First-principles data

We ran HISS+SOC on a (100)-oriented CdHg2SeTe2 surface (Imm2) (slab thickness = 11.3 Å) and found that its valence band maximum below the vacuum level is 5.6 eV.
We ran DFT (PBEsol) on HfTaSi (Fmmm) and found that its density of states within about 0.4 eV of the Fermi energy is 0.471 states/eV per atom.
When Ta2NbSe3 (R32) is calculated with r2SCAN meta-GGA, the Debye temperature (elastic) is 349.9 K.
When a Sn dopant on a Ga site in YPd5Ga (P4/mmm) (1 in every 4 substituted) is calculated with r2SCAN meta-GGA, the density of states within about 0.4 eV of the Fermi energy is 0.307 states/eV per atom.
We ran HSE06 hybrid DFT on C substituting for Zn in ZnTe (F-43m) (1 in 16) and found that its substitution energy is 6.3 eV.
We ran Hartree-Fock on a Cs dopant on a Ba site (site 3 of 3) in Ba4Nb2O9 (P6_3/m) (1 in every 8 substituted) and found that its M_tot per cell is 1 Bohr magnetons and its highest spin moment of any atom is 0.439 Bohr magnetons.
When ordered Mg0.5Cd0.5S (Pna2_1) is calculated with r2SCAN meta-GGA, the volume per atom is 24 A^3/atom.
When B4As3P (P6_3mc) is calculated with MS1, the formation energy is -0.2 eV/atom.
When a (110)-oriented cubic Rb3Bi surface (slab thickness = 15.8 Å) is calculated with r2SCAN meta-GGA, the theoretical Eg^dir is 0.353 eV.
We ran MACE-MPA-0 (machine-learned potential) on Cs2MnBr6 (Fm-3m) and found that its formation energy is -1.4 eV/atom.
When a (10-10)-oriented Pd2AuTe6 surface (P-31m) (slab thickness = 12.3 Å) is calculated with DFT (PBEsol), the work function is 4.9 eV.
When the (010) surface of CuInS2 (Pna21) (11.6 Å film) is calculated with r2SCAN+D3(BJ), the E_vac − E_CBM is 4.3 eV. When CuInS2 (chalcopyrite, I-42d) is measured, the electron affinity is 4.04 eV.
We ran HSE06 hybrid DFT on LiTiP2O7 (P2_1) (remark: doubtful) and found that its theoretical largest eigenvalue gap in the neighborhood of the Fermi level is 3.174 eV.
When a (110)-oriented Hf3Cu surface (P4/mmm) (slab thickness = 11.0 Å) is calculated with DFT (PBEsol), the surface energy σ is 2.0 J/m².
We ran DFT (PBEsol) on a Li dopant on a Zn site in Y5Zn2Bi (I4/mcm) (1 in every 8 substituted) and found that its density of states within about 0.4 eV of the Fermi energy is 0.976 states/eV per atom.
When a neutral Zn vacancy (next to 1 Co, 1 Mg and 12 Zn) in MgCoZn11 (P-1) (26-atom cell, from the pure elements) is calculated with HSE06 hybrid DFT (remark: doubtful: it includes the strain energy of another functional's geometry), the formation energy is 0.4 eV.
We ran HSE06 hybrid DFT on Mg2Cd3Se2Te3 (Cm) and found that its minimum distance between any two atoms is 2.597 Å.
We ran DFT-LDA on a (010)-oriented Ni2AuAgSn4 surface (C2/m) (slab thickness = 4.1 Å) (remark: doubtful: it includes the strain energy of another functional's geometry) and found that its surface energy σ is 1.2 J/m².
When an In dopant on a Sr site (4-fold site) in SrHfO3 (Cmcm) (1 in every 8 substituted) is calculated with r2SCAN+D3(BJ), the M_tot per cell is 1 Bohr magnetons and the highest spin moment of any atom is 0.264 Bohr magnetons.
When BaCu2P2 (P4/nmm) is calculated with r2SCAN meta-GGA, the density of states within about 0.2 eV of the Fermi energy is 0.389 states/eV per atom.
We ran HSEsol on TiCo (Cmcm) and found that its density of states within about 0.4 eV of the Fermi energy is 0.296 states/eV per atom.
When Ru3Al5 (P4/mmm) is calculated with PBEsol+DMFT, the largest persistent d-electron local moment in the paramagnet is 0.030 Bohr magnetons, the maximum equal-time d-shell moment is 1.367 Bohr magnetons and the QP mass enhancement is 1.062.
When a P dopant on a S site (site 3 of 5) in MgPb2Sn2S5 (R3m) (1 in every 15 substituted) is calculated with r2SCAN meta-GGA, the theoretical E_gap (HOMO-LUMO) is 0.000 eV.
We ran HISS on a (100)-oriented ScAlGe surface (P4/nmm) (slab thickness = 7.7 Å) and found that its density of states within about 0.2 eV of the Fermi energy is 0.429 states/eV per atom.
When Nb7B6S (P-1) (two dopants in close proximity) is calculated with DFT (PBEsol) (remark: doubtful), the E_int of the pair (< 0 for attraction) is 0.209 eV.
When a (11-20)-oriented InMnGaF6 surface (P312) (slab thickness = 8.1 Å) is calculated with HISS, the valence band maximum below the vacuum level is 7.4 eV.
When Ge substituting for Al (site 2 of 3) in In3Al3N5P (Cm) (1 in 9) is calculated with DFT (PBEsol), the a is 12.77 Å, the cell parameter along the b axis is 3.368 Å, the lattice constant c is 8.452 Å, the mean dopant-site bond length (CN = 4) is 2.311 Å and the change in average atomic volume is 2.079 %.
We ran r2SCAN meta-GGA on a (010)-oriented Pd3CuGa2 surface (Ibam) (slab thickness = 19.7 Å) (remark: doubtful) and found that its density of states within about 0.2 eV of the Fermi energy is 0.310 states/eV per atom.
We ran DFT (PBEsol) on a (10-10)-oriented ordered InP0.25As0.75 surface (R-3m) (slab thickness = 3.4 Å) and found that its work function is 4.5 eV.
We ran sX-LDA on a (100)-oriented film of TaAsO5 (about 10 Å thick, orientation given in the ordered crystal's axes, with sulfur in place of the outermost oxygen) and found that its theoretical Eg^dir is 1.918 eV.
When a (101)-oriented ordered TiIn0.8Al0.2 surface (P4/mmm) (slab thickness = 8.7 Å) is calculated with r2SCAN meta-GGA, the work function is 3.7 eV.
We ran PBEsol+DMFT on a (111)-oriented film of Mn3Sb (roughly 9 angstroms thick) and found that its largest persistent d-electron local moment in the paramagnet is 3.081 Bohr magnetons and its maximum equal-time d-shell moment is 3.343 Bohr magnetons.